First-principles data

We ran HISS+SOC on the (11-20) surface of LiAuC2 (space group P-6m2) (9.4 Å film) and found that its calculated band gap is 2.35 eV.
We ran r2SCAN on a (11-20) film of iridium monoboride (t ≈ 14 Å, outermost Ir atoms replaced with Ni) and found that its calculated band gap is 0.00 eV.
When monoclinic HfNbNiSi2 (space group C2/m, monoclinic) is calculated with HSE06, the calculated band gap is 0.00 eV.
When the (110) surface of MoPd2 (space group Cmcm) (8.3 Å film) is calculated with HSE06, the calculated band gap is 0.00 eV.
When the (100) surface of MgNiP (space group P4/nmm) (7.5 Å film) is calculated with SCAN+rVV10, the calculated band gap is 0.00 eV.
We ran PBEsol+DMFT on orthorhombic Ni2CuAgSn2 (space group Amm2, orthorhombic) and found that its calculated band gap is 0.00 eV.
When rhombohedral Ag2CuAl2 (space group R-3m, rhombohedral) is calculated with HSE06, the calculated band gap is 0.00 eV.
When the (1 0 1) surface plane of tetragonal Ag7Cu3 (space group P4/mmm, tetragonal) (d_slab = 8.5 Å) is calculated with HSE06, the calculated band gap is 0.00 eV.
When rhombohedral CaTl2PbBr6 (space group R3, rhombohedral) is calculated with HSE06, the calculated band gap is 4.42 eV.
We ran PBEsol on the (1 1 0) surface plane of cubic ZrPtCuAl (space group F-43m, cubic) (d_slab = 4.5 Å) and found that its calculated band gap is 0.00 eV.
We ran HSE06 on the (1 0 0) surface plane of tetragonal VMoTaO6 (space group P-421m, tetragonal) (d_slab = 7.1 Å) and found that its calculated band gap is 1.27 eV.
When cubic PdSnS (space group P213, cubic) is calculated with GW (G0W0 from r2SCAN), the calculated band gap is 0.50 eV.
When the (10-10) surface of Cu5Si (space group P-62m) (15.2 Å film) is calculated with HSE06, the calculated band gap is 0.00 eV.
We ran HSE06+D3 on a sheet of orthorhombic In2SeS (space group Pmn21, orthorhombic) (3-layer) and found that its calculated band gap is 1.81 eV.
We ran r2SCAN+D3(BJ) on a sheet of monoclinic PtNb2S4Se2 (space group C2/m, monoclinic) (2-layer) and found that its calculated band gap is 0.00 eV.
We ran HSE06 on a (110) film of RuIr8 (~12 Å thick ({100} of the parent cubic lattice)) and found that its calculated band gap is 0.00 eV.